First-principles data

Crystal  Symmetry  Functional  Average volume per atom [A^3/atom]
orthorhombic Cu4ZnCdPb2Te8  Amm2  PET-OMat-S (machine-learned potential)  31
Cs2SnPbBr6  P4/m  HSE06  41
tetragonal FrLiZnPo2  I-4m2  r²SCAN  35
hexagonal Mg3Y3RhPd2  P-62m  r²SCAN  21
orthorhombic Ca2Ga6SiGe  Amm2  PET-OMat-S (machine-learned potential)  21
W2RuNi2Si4  P3m1  r²SCAN  15
rhombohedral Nb3N2  R-3c  r²SCAN  12
trigonal KMgSbCl6  P312  PBEsol  29
tetragonal MnAlSi  I4mm  TM  12
LaPtSiGe  Amm2  r²SCAN  20
orthorhombic RbVCl6  Imm2  PBEsol  29
cubic Rh2NiAl  Fm-3m  r²SCAN  13